Calculated properties

crystalline Hf3TiC4 on amorphous HfO2 with 2 O/nm² between them / DFT (r2SCAN) (remark: a learned potential made the glass) / separated-electrode WF: 4.647 eV / W_sep (unrelaxed): 3.767 J m-2
R-3m Ba2NF(0001) on Cmce BaB2Se6(001) / r2SCAN+rVV10 / interface separation energy: 0.59 J m-2 / shortest interfacial contact distance: 2.52 Å / interface dipole potential step ΔV: -1.02 eV
P63/mmc MoSe2(0001) on Fm-3m SnF3(110) / r2SCAN+rVV10 with HSE06 band edges / valence-band offset (MoSe2 minus SnF3): 2.55 eV / conduction-band offset (MoSe2 minus SnF3): -0.02 eV
TiS2(0001) on Na2Te(111) / r2SCAN+rVV10 / interface separation energy: 0.39 J m-2 / shortest interfacial contact distance: 2.75 Å / interface dipole potential step ΔV: 1.78 eV